the reaction Ni(cyclo[CCHCHCHCH])* → Ni* + cyclo[CCHCHCHCH]* on Al-terminated Ni2Al3(10-11) | optB88-vdW//rev-vdW-DF2 (remark: this method puts whole depositions too far uphill) | reaction energy (each species adsorbed separately): 0.36 eV
low-cristobalite SiO2(101) (single-silanol coverage: 4.9 nm⁻²), band of the Si-O stretch of OH bonded to Si (mixed with the bend of OH bonded to Si; motion of the slab's own bonds; the lower in wavenumber of 2 such; 2 modes per cell) at the reacting site after the step Ru(chd)(CO)3 → Ru(chd)(CO)2* + CO (chd = 1,3-cyclohexadiene), in-plane cell area of 1.6 nm² | rev-vdW-DF2 (remark: not checked against measurements; the product may have lower forms) | infrared intensity (per cell, field normal to the surface): 120 km/mol
antipolar orthorhombic Pbca Hf0.5Zr0.5O2 with 1.56% uncompensated O vacancies on the O sites, coherent with the (111) plane of the polar phase at +2% biaxial strain, in its own most stable orientation, one SQS supercell (Hf16Zr16O63) | PBEsol (remark: not checked against measurements) | energy relative to the polar Pca21 film: -7.2 meV per formula unit
tetragonal BaTiO3, Mn_Ba center | DD-RSH-CAM (remark: the perfect host is probably unstable at 0 K) | distance from the Mn atom to its nearest neighbour, O (charge -1): 2.13 Å | displacement of the Mn atom from the lattice site (charge -1): 0.91 Å